Computed values

compound; system; method; remark; molecular adsorption energy (negative if bound) [eV]
bare Cu(111); "bis(ethylcyclopentadienyl)ruthenium adsorbed on a full inhibitor layer of methanethiol (bound by MeSH → CH3S* + ½ H2; 6.1 per nm²), less one molecule per cell,, 1.48 nm² cell"; rev-vdW-DF2//r²SCAN+rVV10; "not checked against measurements; the inhibitors move aside, over an unknown barrier"; -0.73